Calculated properties

Formula	Space group	Functional	Remark	ΔE_f [eV/atom]	experiment
Cr5Ge3C	P63/mcm	SCAN+rVV10	doubtful: it includes the strain energy of another functional's geometry	0.0	-
SbSeCl	C2/m	r2SCAN+D3(BJ)	-	-0.6	-
InHg2CsSe4	I222	PBEsol	-	-0.6	-
AlSr2Te4	P21/m	r²SCAN	-	-1.3	-
TlAlGa6La8	Fmm2	PET-OMAD-S (machine-learned potential)	-	-0.6	-
Hf3ZnGa3	C2/m	WC	doubtful: it includes the strain energy of another functional's geometry	-0.5	-
Cu2Co5Ru	P-6m2	LDA	doubtful: it includes the strain energy of another functional's geometry	0.2	-
CoPTe	Pca21	PBEsol	-	-0.4	-
TlMgCsCl6	P312	r²SCAN	-	-1.7	-
Ir2Mo	I41/amd	r²SCAN	-	-0.3	-
Ag2Au2Mg3	R-3m	HSE06	doubtful: it includes the strain energy of another functional's geometry	-0.4	-
In3Ga2P4Sb	R3m	HSE06	doubtful: it includes the strain energy of another functional's geometry	-0.3	-
PtSe	P42/m	PBEsol	-	-0.3	-
Au5Ag2Cu	I4/mmm	BEEF-vdW	doubtful: it includes the strain energy of another functional's geometry	0.0	-
InSbTe2S	Cm	HSE06+D3(BJ)	-	-0.3	-
BiNa3O4	P2/c	SevenNet-0 (machine-learned potential)	-	-1.4	formation enthalpy = -288 kcal/mol (298 K)